Calculated properties

non-crystalline In-Zn oxide of metal composition In:Zn = 1:5, O atom (bonded to 4 Zn; 2.76 Å from the defect) at an O vacancy holding one H (charge -1; as H on metal; the missing O was bonded to 2 In and 2 Zn; nearest metals Zn at 1.8 Å, Zn at 2.0 Å, In at 2.3 Å, In at 2.7 Å and Zn at 3.4 Å) by LAK on r2SCAN geometries (remark: such values missed their lab check; a learned potential made the glass; it may ionize in a larger cell; metals trap two of the electrons, and in HSE06 such forms are almost never as stable as charge +1) → quadrupole coupling C_Q of ¹⁷O 2.80 MHz
splitting of Ir(acac)2 adsorbed on Ir(100) into surface-bound Ir(CH3C(O)CHC(CH2)O)(acac) and one H adatom, acac: acetylacetonate by optB88-vdW//rev-vdW-DF2 (remark: the same calculation in rev-vdW-DF2 missed its lab check; the barrier may be far too high, as the path may not begin at the reactant's lowest pose) → activation barrier from the adsorbed reactant 0.93 eV
AlN(10-10), with one OH on each top Al and one H on each top N, reaction O-H* + TiCl4 → O-TiCl3* + HCl (first ligand exchange), 0.93 nm² cell by transition-state theory on rev-vdW-DF2//r2SCAN+rVV10 (remark: r2SCAN+rVV10 missed its lab check on barriers; a higher saddle may lie on the way; other bonds change too) → log10 of the rate of crossing the barrier in s⁻¹ (from the gas at 1 Torr, per free site, 400 °C) 4.1, log10 of the rate constant of crossing the barrier in s⁻¹ (from the adsorbed state, 100 °C) 1.3, log10 of the rate constant of crossing the barrier in s⁻¹ (from the adsorbed state, 200 °C) 3.7, log10 of the rate constant of crossing the barrier in s⁻¹ (from the adsorbed state, 300 °C) 5.2, log10 of the rate constant of crossing the barrier in s⁻¹ (from the adsorbed state, 400 °C) 6.3
pristine Mo(110), surface Mo atom (bonded to 10 Mo, and to Ti and Br of the adsorbate; level with the adsorbate-free surface's top heavy atom; one of 4 alike) beside reacted TiBr4 (split into Br2Ti (on Mo) and 2 × Br (on Mo)), surface coverage 0.89 nm⁻² by PBEsol ΔSCF on r2SCAN+rVV10 geometries (remark: its lab check passed, but had no case like this; other products may be lower) → core-level Mo 3d5/2 binding energy (from the Fermi level, calibrated to one measured line) 227.65 eV, core-level Mo 3d5/2 binding-energy shift (relative to the substrate's own line) -0.25 eV